RPBE//rev-vdW-DF2 run on reaction TaCp(CO)3* → TaCp(CO)2* + CO* on N-terminated ε-TaN(10-11) (remark: this method puts whole depositions too far uphill; a pose with a barely broken bond is lower) finished: reaction energy (each species adsorbed separately) = -0.55 eV
HSE06-D3(BJ)//r²SCAN+rVV10 run on otherwise adsorbate-free GaSb(110) surface, reaction C2H5* → H* + C2H4(g) (β-hydride elimination; the group's β H atom goes to a surface Sb atom that is three or more bonds from its site) at two bonded surface atoms (Ga-C2H5 and bare Sb), 1.58 nm² supercell (remark: not checked against measurements; its electronic state is in doubt) finished: reaction energy (to the separated products) = 2.07 eV, reaction energy (to the separated products, at the best site found) = 1.63 eV, reaction energy (to the adsorbed products, before desorption) = 1.67 eV